Computed values

| Crystal | Space group | Case | Theory | Remark | Result |
|---|---|---|---|---|---|
| Pd3AgCu2 | P-3m1, No. 164 | +1.2% shear strain between [11-20] and [0001] | DFT (r2SCAN) | without LO-TO splitting | highest optical phonon frequency at Γ 245 cm-1 |
| Zn3HgSSe2Te | Pmm2, No. 25 | - | DFT-PBEsol | - | reciprocal of the direction-averaged inverse hole effective mass 0.134 m_e; shear modulus (VRH average) 24.18 GPa; Young's modulus E in the Hill approximation 63.94 GPa; maximum phonon frequency at Γ (simulation cell) 308.9 cm-1; energy relative to the composition-weighted average of Hg4SSe2Te and Zn4SSe2Te in their Pmm2 forms 13.06 meV atom⁻¹; Poisson's ratio from the Hill-averaged bulk and shear moduli 0.322 |